First-principles data

Compound & Symmetry & Method & Frequency of the lowest Γ-point optical mode (negative values denote imaginary frequencies) [1/cm] & Mean high-frequency relative permittivity & Long-wavelength index of refraction (isotropic average) & Optical birefringence (extraordinary minus ordinary) \\
\hline
BaB$_{2}$SnO$_{6}$ & R-3 & DFT-PBEsol & 89.58 & 3.304 & 1.818 & -0.124 \\